| formula | case | functional | remark | Bader charge of Zn (ground state) [e] | Bader charge of Zn (with the core hole, counting its charge) [e] | range of the initial-state Zn 2p3/2 shifts over the like atoms (highest less lowest) [eV] |
|---|---|---|---|---|---|---|
| hydroxylated w-ZnO(0001) with a bridging OH coverage of 5.6 nm⁻² | surface Zn atom (bonded to 4 O; 1.3 Å below the adsorbate-free surface's top heavy atom; one of 2 alike) beside the adsorbed product of the step O-H* + InCp → O-In* + CpH, adsorption density 0.92 nm⁻² | r²SCAN on r²SCAN+rVV10 geometries | the slab has an unscreened polarization field; the product may have lower forms | 1.27 | 1.81 | 0.21 |